Computed values

According to GGA-PBEsol, Mg₂GeO₄ (magnesium orthogermanate) in Fd3̄m (uniaxially strained by +3% along [001]) has an energy relative to the unstrained cell of 5.577 meV/atom and a uniaxial stress, positive in tension of 6.192 GPa.